{"formula": "regular Si-O bond near the interface of monoclinic HfO2(001) on amorphous SiO2", "case": "0.6 Å into the amorphous SiO2 from interface 1, total charge 0, reaction: Si-O + H2O → Si-OH + H-O", "xc": "r2SCAN", "remark": "one path at one site in one model; the bonds that change differ from those named; not checked against measurements", "energy of the initial state with respect to the neutral site plus free H2O [eV]": -0.38, "TS energy referenced to the separated reactants, neutral site and gas-phase H2O [eV]": 1.06, "final-state energy on the reaction path, measured from the unreacted neutral site and isolated H2O [eV]": -0.36}
{"formula": "O vacancy near the interface of SiO2 on the (0001) and (000-1) faces of 4H-SiC", "case": "5.2 Å into the amorphous SiO2 from interface 1, the Si face, (0001), of 4H-SiC against SiO2, total charge 0, reaction: Si-Si + H2O → Si-OH + H-Si", "xc": "r2SCAN", "remark": "one path at one site in one model; not checked against measurements", "energy of the initial state with respect to the neutral site plus free H2O [eV]": -0.13, "TS energy referenced to the separated reactants, neutral site and gas-phase H2O [eV]": 1.12, "final-state energy on the reaction path, measured from the unreacted neutral site and isolated H2O [eV]": -2.10}